formula, space group, case, functional, remark, result
"In-Ga-Zn oxide (amorphous, 3:1:1 metal atomic ratio)", -, "O atom (bonded to 1 In and 2 Ga at 1.88 to 2.17 Å), pristine structure from quench run 5", LAK on r2SCAN geometries, such values missed their lab check; a learned potential made the glass, ¹⁷O NMR quadrupolar coupling parameter C_Q 4.93 MHz
β-Si₃N₄, "P6₃/m, No. 176", "substitutional phosphorus on the silicon site neighboring substitutional titanium on the silicon site, charge 0, spin 1/2, about C1 symmetry, nucleus: Si with 4 N at 1.68 to 1.76 Å, 2.99 Å from the atom with the most spin", hybrid DFT (HSE06), the isotropic part lacks core polarization, ²⁹Si principal hyperfine coupling constant (smallest in magnitude) -11.2 MHz; intermediate-magnitude principal value of the ²⁹Si hyperfine tensor -12.3 MHz; ²⁹Si A-tensor eigenvalue of greatest magnitude -13.0 MHz
"interstitial tin impurity in amorphous hydrogenated silicon-rich nitride (SiN:H, 13% H)", -, "ground-state site in each structural model, averaged over models", HSE06 on r2SCAN geometries, "not checked against measurements; the glass is a bond-switching model; a charge between them is left out, as it didn't stay on the guest; inside a band", ε(2+/4+) − Ev -0.31 eV
"(NH₂ + H)/Si(100)-(2×1) (one pair on each dimer, every NH₂ on the same side of the row)", -, "etch step (*Si)2(*SiH)Si(NH2) + HF(g) + H2O(g) → (*Si)(*SiH)SiF(NH2) + *SiH + H2O(g) (HF breaking the Si-Si back bond, with H2O as the proton's relay), supercell cross-section 1.18 nm²", r2SCAN+rVV10, this method missed its lab check on barriers, Ea (from the adsorbed state) 2.08 eV